We ran DD-PBE0 on HSE06 geometries on Au on Si's site next to interstitial Li in diamond cubic Si [Fd-3m] (charge -1, spin 1/2, about C1 symmetry, nucleus: Si with 3 Si at 2.32 to 2.36 Å, 1 Au at 2.41 Å and 1 Li at 2.69 Å, 3.81 Å from the atom with the most spin) (remark: rough, as it's sensitive to the k-mesh; the isotropic part lacks core polarization) and found that its Fermi-contact hyperfine coupling a for silicon-29 is -24.3 MHz and its silicon-29 dipolar hyperfine coupling constant (A∥ − A_iso)/2 is -7.29 MHz.
We ran PBEsol on HSE06 geometries on interstitial Ir in 4H-SiC [P63mc] (4H polytype, charge 0, spin 1/2, about C1 symmetry, nucleus: Si with 3 C at 1.81 to 2.03 Å and 1 Ir at 2.14 Å, 2.87 Å from the atom with the most spin) (remark: the isotropic part lacks core polarization) and found that its Fermi-contact hyperfine coupling a for silicon-29 is -73.4 MHz and its silicon-29 dipolar hyperfine coupling constant (A∥ − A_iso)/2 is -3.92 MHz.